Y-doped BaTiO3 perovskite with 1 Y on Ti sites and 1 interstitial hydrogen per 8 f.u., relaxed to zero stress, lowest-energy configuration sampled, SG P1 by r²SCAN+rVV10 (remark: not checked against measurements) → effective coordination number (ECoN) of Ti 4.6, largest deviation of Ti from its ideal lattice site 0.33 Å, average Y–ligand bond length 2.217 Å, d_min of Y bonds 2.207 Å, effective coordination number (ECoN) of Y 6, largest deviation of Y from its ideal lattice site 0.06 Å